According to PBEsol, monoclinic Cu₃In₂AlO₆ (space group C2/m, no. 12) has an energy of formation of -1.46 eV/atom. At the r²SCAN+D3(BJ)-ATM+SOC level, a free-standing 2D crystal of monoclinic TaSnS₂Se₂ (space group Pm, no. 6) (1 layer) (remark: doubtful: it includes the strain energy of another functional's geometry) shows an energy of formation of -0.69 eV/atom. According to r2SCAN, rhombohedral SnSi (space group R3m, no. 160) (remark: doubtful: it includes the strain energy of another functional's geometry) has an energy of formation of 0.23 eV/atom. According to PBE, orthorhombic HfTa₂C₃ (space group Immm, no. 71) has an energy of formation of -0.80 eV/atom. According to PET-OMAD-S (machine-learned potential), monoclinic Tl₂ZnI₃Cl (space group P2₁, no. 4) has an energy of formation of -0.81 eV/atom. At the r2SCAN level, LiRhAl2 (space group Fm-3m) (remark: doubtful: it includes the strain energy of another functional's geometry) shows an energy of formation of -0.76 eV/atom. According to LDA, rhombohedral La₂InScO₆ (space group R3, no. 146) (remark: doubtful: it includes the strain energy of another functional's geometry) has an energy of formation of -3.35 eV/atom. According to rev-vdW-DF2, monoclinic Sb₃AlGa₂P₂As₄ (space group Cm, no. 8) has an energy of formation of -0.09 eV/atom.